DFT results

[GGA-PBEsol] hexagonal Zn3Pt2Ce (P6/mmm, hexagonal): ΔEf = -0.64 eV per atom